compound, space group, system, method, remark, result
Cu(O2CH)2 → Cu(O2CH) + O2CH (gas phase), -, -, ωB97M-V//ωB97X-D3(BJ), not checked against measurements, bond dissociation energy at 0 K 3.54 eV
H-terminated Si0.5Ge0.5(100)-(2×1) (one H per dimer atom), -, "C atom (in C9H24HfN3; bonded to 2 H, N and C; one of 3 alike) of the adsorbed product of the step Si-H* + Hf(NEtMe)4 → Si-Hf(NEtMe)3* + HNEtMe, adsorbate coverage of 0.82 per nm²", PBEsol ΔSCF on r2SCAN+rVV10 geometries, "its lab check passed, but had no case like this; one random arrangement of the alloy; the product may have lower forms", "core-level C 1s binding energy (from the vacuum level of the adsorbate-free surface, calibrated to one measured line) 290.83 eV"
amorphous InGaZnO4 quenched at 3 K/ps, -, "Zn atom (bonded to 4 O; 3.72 Å from the defect) at an O vacancy holding one H (charge -1; as H on metal; the missing O was bonded to 1 In, 1 Ga and 1 Zn; nearest metals In at 1.7 Å, Ga at 1.8 Å, Zn at 2.1 Å, Zn at 2.8 Å and Ga at 3.1 Å)", DFT (r2SCAN), "such values missed their lab check; a learned potential made the glass; metals trap two of the electrons, and in HSE06 such forms are almost never as stable as charge +1", quadrupole coupling C_Q of ⁶⁷Zn 16.7 MHz; field-gradient asymmetry η 0.85
gas-phase reaction NbF5 → NbF4 + F, -, -, r2SCAN-D4//PBE0-D3(BJ), not checked against measurements, bond dissociation enthalpy at 298 K 535.6 kJ/mol
an O vacancy in amorphous In2O3, -, 180-atom sample no. 3, DD-PBE0 + transition-state theory with r2SCAN prefactors, a learned potential made the glass; not checked against measurements, "activation energy of the defect's diffusivity (charge +2, 100 to 400 °C) 1.12 eV; log10 of the diffusivity's Arrhenius prefactor in cm²/s (charge +2, 100 to 400 °C) -2.1"
amorphous oxide with a metal composition of In:Ga:Zn = 1:3:6, -, "Zn atom (bonded to 4 O and 1 H; to 4 O without the defect; 2.06 Å from the defect) at interstitial H (charge -1; as H on metal; nearest metals Ga at 1.6 Å, Zn at 2.0 Å, Zn at 2.1 Å, Zn at 3.2 Å and Zn at 3.3 Å)", DFT (r2SCAN), "not checked against measurements; a learned potential made the glass; usually not the lowest form at this charge; without the cell's charged background, about 0.2 eV higher per unit of positive charge; with the core hole its sign may differ", initial-state Zn 1s binding-energy shift (relative to its element's mean in the defect-free film) -0.02 eV; initial-state Zn 1s binding-energy shift (relative to the same atom without the defect) 0.00 eV
Ca4Pd4Si3, C2/c, "relaxed using the r2SCAN functional, b the shortest axis and a the longest", PBEsol + Boltzmann transport with a constant mean free path, the same calculation in r2SCAN missed its lab check, apparent carrier density from the size of the mean Hall coefficient at 295 K 3.68 ×10²² cm⁻³; Hall mobility at 295 K per nm of mean free path 0.585 cm²/(V s)
monoclinic hafnia, -, "Pb_Hf defect, μ_tot(q = +1) = 1 μB, μ_tot(q = 0) = 0 μB", HISS, such values missed their lab check, vertical emission energy if radiative (electron capture at charge +1) 4.45 eV